First-principles data

Q: What does RPBE//rev-vdW-DF2 give for MoCp2 adsorbed on Mo(110) (remark: the same calculation in rev-vdW-DF2 missed its lab check)?
A: The E_form (ref. Mo(s), CH4(g), H2(g)) is 11.62 eV.

Q: What does HSE06 (relaxed in HSE06) give for a molecule of O2 occupying an interstice of a low-density amorphous InGaZnO4 network (mass density 5.24 g/cm³) (at the edge of a void, where it stays an S = 1 O2 molecule at net charge 0, neither O attached to a metal, electron chemical potential at the CBM, O2 gas reservoir) (remark: a learned potential made the glass; not checked against measurements, and a related check on crystals missed; without dispersion; one site in one model)?
A: The energy required to form the defect in charge state 0 is 0.02 eV, the energy required to form the defect in charge state -1 is -0.28 eV and the energy required to form the defect in charge state -2 is -0.67 eV.

Q: What does rev-vdW-DF2 give for CH2OH on Ru(0001) precovered with 1.3 ethylbenzene molecules per nm² (1.59 nm² cell, PhEt: ethylbenzene) (remark: this method missed its lab check on clean surfaces)?
A: The ΔE_form with CH4, H2O and H2 gases as the energy reference is 0.85 eV.